First-principles data

Task: estimate the harmonic transition-state theory on r²SCAN+rVV10//rev-vdW-DF2 result for the surface reaction hfac(ads) + H2O(ads) → Hhfac(ads) + OH(ads) on Cu(111) (Hhfac: hexafluoroacetylacetone (enol), hfac: hexafluoroacetylacetonate) (remark: the same calculation in rev-vdW-DF2 missed its lab check on barriers; a lower minimum lies just before the saddle).
Answer: log10 of the forward rate constant in s⁻¹ at 200 °C, per site at unit coverages 8.4, log10 of the forward rate constant in s⁻¹ at 300 °C, per site at unit coverages 8.8 and log10 of the forward rate constant in s⁻¹ at 400 °C, per site at unit coverages 9.0

Q: What does r²SCAN + Boltzmann transport with a constant mean free path give for L12 Pd3Pb (DFT-r2SCAN optimised crystal structure) (remark: not checked against measurements)?
A: The relative resistivity change in a transverse magnetic field (orbital effect, averaged over three axes, B times mean free path of 100 T nm) is 3.4 %, the relative resistivity change in a transverse magnetic field (orbital effect, averaged over three axes, B times mean free path of 1000 T nm) is 120 %, the longitudinal orbital MR (three-axis average, field × mean free path = 100 T nm) is 1.4 % and the longitudinal orbital MR (three-axis average, field × mean free path = 1000 T nm) is 13 %.

Q: What does HSE06 hybrid DFT give for Al in an interstitial position in cubic boron monophosphide (remark: this charge state isn't settled)?
A: The r_min(Al–B), charge state q = +1 is 2.03 Å and the r_min(Al–B), charge state q = 0 is 1.98 Å.

Q: What does scalar-relativistic r²SCAN give for a pair of neutral K and Hf atoms in vacuum (lowest electronic state obtained, classical binary collision, repulsive part of the potential only, hafnium on potassium at rest, incident energy in the lab frame) (remark: not checked against measurements)?
A: The S_n(E = 557 eV) is 711 eV Å², the S_n(E = 1670 eV) is 1290 eV Å², the S_n(E = 5565 eV) is 2300 eV Å² and the S_n(E = 16695 eV) is 3590 eV Å².

Task: estimate the rev-vdW-DF2 result for Al/Co-terminated CoAl(110) with one Co atom 0.2 Å below the surface replaced by Ti.
Answer: Δz of Ti from the topmost clean-surface atoms (positive outward) 0.18 Å, Δr(Ti) relative to the lattice site 0.38 Å, distance from the titanium atom to its nearest aluminum neighbor 2.61 Å, distance from the titanium atom to its nearest cobalt neighbor 2.71 Å, q_Bader(Ti) 0.87 e and max. host atom displacement 0.20 Å

Task: estimate the LAK on r²SCAN geometries result for a Ga atom (neighbours O at 1.83, 1.88 and 1.88 Å; H at 1.52 Å; nearest metal Ga at 3.03 Å; 1.52 Å from the defect) at interstitial H (charge -1; as H on metal; nearest metals Ga at 1.5 Å, Ga at 2.9 Å, Ga at 2.9 Å, Ga at 3.0 Å and Ga at 3.0 Å) in amorphous-phase Ga2O3 (remark: such values missed their lab check; a learned potential made the glass; usually not the lowest form at this charge; includes a lasting rearrangement of the glass).
Answer: quadrupole interaction constant C_Q of the ⁷¹Ga nucleus -29.0 MHz and quadrupolar asymmetry 0.09

Task: estimate the DFT (PBEsol) result for zinc blende Al0.75Sc0.25N with Mg on 18.8% of the cation sites and compensating vacancies on 6.25% of the N sites (stress-free, one quasi-random Al27Sc12Mg9N45 cell) (remark: the same calculation in HSE06 missed its lab check).
Answer: calculated electronic band gap (counting any defect levels) 1.09 eV

Task: estimate the BEEF-vdW on rescaled rev-vdW-DF2 geometries result for In in place of one Ni atom 0.5 Å below the Ni/Si-terminated NiSi(111) surface (axes b < a < c) (remark: the same calculation in rev-vdW-DF2 missed its lab check on pure metals; a host atom moved far off its site).
Answer: incorporation energy of In in place of Ni (In supplied by gaseous InH3 minus 3/2 H2, removed atom added to the ferromagnetic Ni crystal) -1.40 eV

Q: What does r²SCAN+rVV10 give for P42/nmc tetragonal ZrO2 containing 3.12% indium and 3.12% niobium on the metal sites (stress-free, Zr30InNbO64 SQS supercell, one configuration) (remark: not checked against measurements)?
A: The polycrystalline bulk modulus in the Hill approximation is 192 GPa and the polycrystalline shear modulus in the Hill approximation is 71 GPa.

Q: What does HSE06 on r²SCAN geometries give for an O atom (bonded to 3 In; to 4 In without the defect; 2.83 Å from the defect) at an O vacancy (charge +2; the missing O was bonded to 4 In; nearest metals In at 2.2 Å, In at 2.3 Å, In at 2.3 Å, In at 2.7 Å and In at 3.6 Å) in amorphous-phase In2O3 (remark: such values missed their lab check; a learned potential made the glass; includes a lasting rearrangement of the glass)?
A: The ¹⁷O quadrupole coupling C_Q (eQV_zz/h) is 5.63 MHz.

Task: estimate the r2SCAN meta-GGA result for Mg on Ru's site at the antiphase boundary on (112) in RuAl (Pm-3m) (with a shift of 1/2[11-1], after sliding sideways from the ideal structure).
Answer: QTAIM charge of Mg in the site adjacent to the fault plane 1.58 e, nearest-neighbour distance of Mg at the site closest to the fault plane 2.596 Å, Bader charge of Mg far from the fault 1.57 e, shortest bond length of Mg in the bulk-like region away from the fault 2.708 Å and relaxation volume far from the fault 5.6 Å3

Task: estimate the transition-state theory on r²SCAN+rVV10 result for the reaction CF3COOH → C2OF3* + O* + H* (in which further bonds part too) on bare W(110) (1.13 nm² cell, gas at 10 Pa) (remark: this method missed its lab check on sticking probabilities; other bonds change too).
Answer: lg(k_rev/s⁻¹), T = 250 °C -21.0

Q: What does r²SCAN+rVV10 + SOC give for Pt_ad on free-standing ML β-As (remark: depends on the cell's size; such values missed their lab check)?
A: The double acceptor level (-2/-1) above E_v is 2.29 eV, the double acceptor level (-2/-1) below E_c is -0.50 eV and the Fermi-level position of the -1/-2 charge-state transition, with the vacuum level as zero is -3.25 eV.

Q: What does r²SCAN ΔSCF give for H in an interstitial position adjacent to substitutional Zn on the Sn site in cassiterite (tin(IV) oxide) (charge -1, atom: O with 1 H at 0.99 Å, 2 Sn at 2.10 to 2.14 Å and 1 Zn at 2.35 Å, 1.0 Å from the defect) (remark: such values missed their lab check)?
A: The change in oxygen 1s binding energy from its perfect-crystal value is 1.19 eV, the initial-state O 1s binding-energy shift with respect to the pristine crystal is 0.66 eV and the final-state relaxation contribution to the O 1s BE shift from the perfect-lattice value is 0.53 eV.

Q: What does ωB97M-V/C-PCM//B3LYP-D4 with no outer waters and a literature proton hydration energy give for the reaction [TeOF2(OH)3]⁻(aq) ⇌ [TeO2F2(OH)2]²⁻(aq) + H⁺(aq) (remark: the same calculation in ωB97M-V/SMD missed its lab check)?
A: The pK_a at 25 °C is 14.1.

Task: estimate the PBE0-D3(BJ)/SMD//B3LYP-D4 result for the aqueous cleavage of the Si-Si bond of Si(SiH3)(OH)2-SiH3 (a cluster model of silicon) by HCl (3 further explicit waters, etchant at 1 mol/L, its parts already together, direct path with no adduct) (remark: this method missed its lab check).
Answer: ΔG‡ at 25 °C (maximum rise in G from the reactants or any prior minimum) 108.1 kJ mol⁻¹ and decadic logarithm of the Eyring–Polanyi rate per bond in s⁻¹ at 25 °C with the pre-formed etchant complex at 1 mol dm⁻³ -6.1